Simulation summary

Compound	System	Method	Remark	Core-hole screening component of the germanium 2p XPS chemical shift vs. the defect-free crystal [eV]
alpha-quartz GeO2	missing Ge atom complexed with a F-on-O substitution (v(Ge)–F(O)), charge -3, atom: Ge with 1 F at 1.72 Å and 3 O at 1.74 to 1.75 Å, 1.7 Å from the defect	r2SCAN ΔSCF	such values missed their lab check	0.17